First-principles data

[HISS] Bi2Te3 (bismuth telluride) in C2/m: calculated bandgap = 1.18 eV; vs measured: Bi2Te3 (phase not stated): band gap = 0.15 eV (approximate value)
[PBEsol] Ca3BeN2O in P4/mmm: CBM effective mass = 0.35 m0